Crystal	System	Method	Remark	Result
amorphous HfO2 between TaN(001) electrodes with 4.8 more O per nm²	added O atom (bonded to 1 Ta at 2.02 Å and 2 Hf at 2.12 Å; 1.9 Å into the amorphous HfO2 from the electrode's outer plane) at interstitial O (1.9 Å into the amorphous HfO2 from the electrode's outer plane) in a stack	PBEsol ΔSCF on r2SCAN geometries	atoms' shifts narrowly missed their lab check; one small model of the interface; the stack has a lower, rebuilt form; includes a wider rearrangement of the stack; the oxide's binding energies are probably too high	O 1s BE (vs. EF, calibrated to one measured line) 530.23 eV
α-cristobalite SiO2(101) with 4.9 single silanols per nm²	O atom (in C5H7NiO2; bonded to C and Ni; one of 2 alike) of the adsorbed product of the step O-H* + Ni(acac)2 → O-Ni(acac)* + Hacac, coverage 0.61 per nm²	PBEsol ΔSCF on r2SCAN+rVV10 geometries	its lab check passed, but had no case like this; the product may have lower forms	BE(O 1s) relative to E_vac of the surface prior to adsorption (single-line experimental calibration) 537.56 eV; O 1s relative binding energy (substrate line set to zero) -0.38 eV
bare monoclinic ZrO2(-111)	O atom (in CH3O; bonded to C, and to 2 Zr of the surface) of reacted SiMe3(OMe) (split into C3H9Si (on O) and CH3O (on Zr)), coverage 0.75 per nm²	HSE06 ΔSCF on r2SCAN+rVV10 geometries	its lab check passed, but had no case like this; other products may be lower	BE(O 1s) relative to E_vac of the surface prior to adsorption (single-line experimental calibration) 535.96 eV; O 1s relative binding energy (substrate line set to zero) 0.78 eV
bare anatase TiO2(101)	O atom (bonded to H and O, and to Ti of the surface; donating an H bond to O) of intact adsorbed H2O2, coverage 0.86 per nm²	PBEsol ΔSCF on r2SCAN+rVV10 geometries	less sure, as electrons probably drifted into a level that the hole pulls down	BE(O 1s) relative to E_vac of the surface prior to adsorption (single-line experimental calibration) 539.84 eV; O 1s relative binding energy (substrate line set to zero) 4.17 eV
Al2O3 (amorphous, bare surface)	surface O atom (bonded to H and 2 Al; donating an H bond to O; 0.2 Å below the adsorbate-free surface's top heavy atom) beside reacted MeOH (split into CH3O (on Al) and H (on O)), θ = 0.90 nm⁻²	r2SCAN ΔSCF on r2SCAN+rVV10 geometries	one small patch, and a learned potential made the glass; other products may be lower	BE(O 1s) relative to E_vac of the surface prior to adsorption (single-line experimental calibration) 537.62 eV; O 1s relative binding energy (substrate line set to zero) 0.75 eV; O 1s CLS in the initial-state approximation, relative to the substrate peak 0.21 eV; relaxation contribution to the O 1s chemical shift with respect to the substrate peak 0.54 eV
pristine AlN (10-10) facet	O atom (in C4H10AlO; bonded to C and Al, and to Al of the surface) of reacted AlMe2(OiPr) (split into C4H10AlO (on Al and N) and CH3 (on Al)), θ = 0.59 nm⁻²	HSE06 ΔSCF on r2SCAN+rVV10 geometries	its lab check passed, but had no case like this; other products may be lower	BE(O 1s) relative to E_vac of the surface prior to adsorption (single-line experimental calibration) 537.16 eV
hydroxylated monoclinic HfO2(001), with 7.6 bridging OH per nm²	surface O atom (bonded to 2 Hf, and to O of the adsorbate; accepting an H bond from O; 0.2 Å below the adsorbate-free surface's top heavy atom) beside adsorbed atomic O, coverage 0.95 per nm²	r2SCAN ΔSCF on r2SCAN+rVV10 geometries	its lab check passed, but had no case like this	BE(O 1s) relative to E_vac of the surface prior to adsorption (single-line experimental calibration) 537.32 eV; O 1s relative binding energy (substrate line set to zero) 2.02 eV; O 1s CLS in the initial-state approximation, relative to the substrate peak 1.60 eV; relaxation contribution to the O 1s chemical shift with respect to the substrate peak 0.42 eV
am-InGaZnO4 with a surface OH concentration of 6.9 per nm²	surface O atom (bonded to H and In, and to Al of the adsorbate; 0.7 Å above the adsorbate-free surface's top heavy atom) beside the adsorbed product of the step O-H* + O-AlMeCl* → (O)2AlCl* + CH4 (earlier: AlMe2Cl monomer binds at O-H and loses Me as CH4), θ = 0.86 nm⁻²	r2SCAN ΔSCF on r2SCAN+rVV10 geometries	its lab check passed, but had no case like this; one small patch, and a learned potential made the glass; the surface is metastable, as it has a lower form; the product may have lower forms	BE(O 1s) relative to E_vac of the surface prior to adsorption (single-line experimental calibration) 536.71 eV; O 1s relative binding energy (substrate line set to zero) 2.16 eV; O 1s CLS in the initial-state approximation, relative to the substrate peak 0.35 eV; relaxation contribution to the O 1s chemical shift with respect to the substrate peak 1.81 eV
hydroxylated hexagonal La2O3(0001), with 10.0 OH per nm²	O atom (in CHO2; bonded to C, and to 2 La of the surface; accepting an H bond from O) of the adsorbed product of the step OH* + HCOOH → O2CH* + H2O, coverage 0.83 per nm²	PBEsol ΔSCF on r2SCAN+rVV10 geometries	its lab check passed, but had no case like this; one of several forms of this termination; the surface is metastable, as it has a lower form; the product may have lower forms; a little less sure, as it converged slowly	BE(O 1s) relative to E_vac of the surface prior to adsorption (single-line experimental calibration) 535.91 eV
monoclinic HfO2(010) between TiN(001) electrodes	O atom (bonded to 2 Hf at 2.01 to 2.04 Å and 1 Ti at 2.14 Å; 3.0 Å from the defect's centre; 2.1 Å into the monoclinic HfO2(010) from the electrode's outer plane) at Al on Hf's site (3.3 Å into the monoclinic HfO2(010) from the electrode's outer plane) in a stack	r2SCAN ΔSCF	atoms' shifts narrowly missed their lab check; one small model of the interface; the stack has a lower, rebuilt form; the oxide's binding energies are probably too high	O 1s BE (vs. EF, calibrated to one measured line) 530.82 eV
β-Si3N4(0001) surface with 6.0 NH2 and 6.0 NH groups per nm²	O atom (in a molecule with no bond to the surface; bonded to C and Hf; O-C 1.42 Å, O-Hf 1.91 Å) of intact adsorbed Hf(OtBu)4, θ = 0.67 nm⁻²	PBEsol ΔSCF on r2SCAN+rVV10 geometries	its lab check passed, but had no case like this	BE(O 1s) relative to E_vac of the surface prior to adsorption (single-line experimental calibration) 536.23 eV
TiN(001)/amorphous ZrO2/TiN(001) with an excess of 5.2 O atoms nm⁻²	O atom (bonded to 1 H at 0.98 Å, 1 Ti at 2.18 Å and 2 Zr at 2.32 to 2.50 Å; bonded to the added H; 2.0 Å into the amorphous ZrO2 from the electrode's outer plane) at interstitial H (2.0 Å into the amorphous ZrO2 from the electrode's outer plane) in a stack	r2SCAN ΔSCF	atoms' shifts narrowly missed their lab check; one small model of the interface; the oxide's binding energies are probably too high	O 1s BE (vs. EF, calibrated to one measured line) 531.78 eV
Ge(100)-(2×1), with one OH and one H on each dimer, and every OH on the same side of the row	surface O atom (bonded to H and Ge, and to Mg of the adsorbate; 0.1 Å below the adsorbate-free surface's top heavy atom) beside the adsorbed product of the step O-H* + MgCp2 → O-Mg(C5H5)* + CpH, coverage 0.78 per nm²	PBEsol ΔSCF on r2SCAN+rVV10 geometries	its lab check passed, but had no case like this; the product may have lower forms	BE(O 1s) relative to E_vac of the surface prior to adsorption (single-line experimental calibration) 536.98 eV
bare Ta(110)	O atom (in CH2O; bonded to C, and to 2 Ta of the surface) of the adsorbed product of the step OMe* → H2C=O* + H* (earlier: OMe is adsorbed alone), coverage 0.81 per nm²	RPBE ΔSCF on r2SCAN+rVV10 geometries	the product may have lower forms	O 1s binding energy (referenced to the Fermi level, calibrated to one measured line) 531.52 eV
Si(111), with one H on each top Si atom	O atom (in C2H2F3O2; bonded to C, and to Si of the surface) of reacted CF3COOH (turned into C2H2F3O2 (with H from the slab, on Si)), coverage 0.87 per nm²	HSE06 ΔSCF on r2SCAN+rVV10 geometries	other products may be lower	BE(O 1s) relative to E_vac of the surface prior to adsorption (single-line experimental calibration) 536.83 eV
am-Ta2O5 with a surface OH concentration of 4.7 per nm²	surface O atom (bonded to 2 Ta, and to Ti of the adsorbate; 2.9 Å below the adsorbate-free surface's top heavy atom) beside the adsorbed product of the step O-Ti(NMe2)3* + H2O → O-Ti(NMe2)2(OH)* + HNMe2 (earlier: Ti(NMe2)4 binds at O-H and loses NMe2 as HNMe2), θ = 0.79 nm⁻²	PBEsol ΔSCF on r2SCAN+rVV10 geometries	its lab check passed, but had no case like this; one small patch, and a learned potential made the glass; the surface is metastable, as it has a lower form; the product may have lower forms	BE(O 1s) relative to E_vac of the surface prior to adsorption (single-line experimental calibration) 535.22 eV; O 1s relative binding energy (substrate line set to zero) -0.12 eV
bare (110)-oriented tungsten surface	O atom (bonded to C, and to 2 W of the surface; one of 2 alike) of intact adsorbed W(CO)6, θ = 0.88 nm⁻²	RPBE ΔSCF on r2SCAN+rVV10 geometries	its lab check passed, but had no case like this; partly dissociated, with a bond stretched by over 18%; at best metastable, as a reacted form is lower	O 1s binding energy (referenced to the Fermi level, calibrated to one measured line) 531.29 eV
bare (111) slab of bixbyite-phase In2O3	surface O atom (bonded to H and 3 In; 0.1 Å above the adsorbate-free surface's top heavy atom) beside reacted H2O2 (split into HO2 (on In) and H (on O)), θ = 0.56 nm⁻²	PBEsol ΔSCF on r2SCAN+rVV10 geometries	other products may be lower	BE(O 1s) relative to E_vac of the surface prior to adsorption (single-line experimental calibration) 537.14 eV; O 1s relative binding energy (substrate line set to zero) 2.04 eV
Pt(111), with a quarter layer of O in fcc hollows (2×2)	surface O atom (bonded to H and Pt; 0.9 Å above the adsorbate-free surface's top heavy atom) beside the adsorbed product of the step Pt(MeCp)Me3 → C9H15Pt* + H* (Pt(MeCp)Me3 dissociates at a C-H bond of the ring's methyl), coverage 0.94 per nm²	r2SCAN ΔSCF on r2SCAN+rVV10 geometries	its lab check passed, but had no case like this; the program warned about the relaxation's electronic state; the product may have lower forms	O 1s binding energy (referenced to the Fermi level, calibrated to one measured line) 529.58 eV
bare zinc-blende ZnS(110)	O atom (bonded to H and C, and to Zn of the surface; donating an H bond to S) of intact adsorbed EtOH, coverage 0.82 per nm²	PBEsol ΔSCF on r2SCAN+rVV10 geometries	its lab check passed, but had no case like this	BE(O 1s) relative to E_vac of the surface prior to adsorption (single-line experimental calibration) 538.65 eV
hydroxyl-terminated wurtzite ZnO(0001) with bridging OH at a surface density of 5.6 nm⁻²	surface O atom (bonded to 2 Zn, and to In of the adsorbate; 0.2 Å above the adsorbate-free surface's top heavy atom) beside the adsorbed product of the step O-InEt2* + H2O → O-InEt(OH)* + C2H6 (earlier: InEt3 binds at O-H and loses Et as C2H6), θ = 0.92 nm⁻²	r2SCAN ΔSCF on r2SCAN+rVV10 geometries	its lab check passed, but had no case like this; the slab has an unscreened polarization field; the slab's own field lowers the top's lines by roughly 0.2 eV against the substrate's; the product may have lower forms	BE(O 1s) relative to E_vac of the surface prior to adsorption (single-line experimental calibration) 532.41 eV; O 1s relative binding energy (substrate line set to zero) -0.87 eV; O 1s CLS in the initial-state approximation, relative to the substrate peak -0.83 eV
bare C54-TiSi2(001)	O atom (in C6O5W; bonded to C, and to Ti of the surface; one of 2 alike) of reacted W(CO)6 (split into C6O5W (on Si and Ti) and O (on Si and Ti)), coverage 0.64 per nm²	RPBE ΔSCF on r2SCAN+rVV10 geometries	its lab check passed, but had no case like this; the thin slab distorts; the surface is metastable, as it has a lower form; other products may be lower	O 1s binding energy (referenced to the Fermi level, calibrated to one measured line) 532.94 eV
bixbyite-phase Y2O3(111) after hydroxylation, with 3.1 OH/nm² in bridging positions	O atom (in ClMoO2; bonded to Mo, and to Y of the surface) of reacted MoO2Cl2 (split into ClMoO2 (on O and Y) and Cl (on Y)), θ = 0.52 nm⁻²	r2SCAN ΔSCF on r2SCAN+rVV10 geometries	its lab check passed, but had no case like this; other products may be lower	BE(O 1s) relative to E_vac of the surface prior to adsorption (single-line experimental calibration) 534.11 eV; O 1s relative binding energy (substrate line set to zero) 1.22 eV; O 1s CLS in the initial-state approximation, relative to the substrate peak 1.44 eV; relaxation contribution to the O 1s chemical shift with respect to the substrate peak -0.22 eV
bare Cu(100)	O atom (bonded to O, and to 2 Cu of the surface; one of 2 alike) of intact adsorbed O3, coverage 0.99 per nm²	r2SCAN ΔSCF on r2SCAN+rVV10 geometries	at best metastable, as a reacted form is lower	O 1s binding energy (referenced to the Fermi level, calibrated to one measured line) 530.86 eV